{"compound": "InPbI2Br", "space_group": "Cm, monoclinic", "method": "PET-MAD-S 1.6 (machine-learned potential)", "bulk modulus [GPa]": 9}
{"compound": "W2TaAl", "space_group": "P42/mmc", "method": "EAM (force field)", "bulk modulus [GPa]": 237}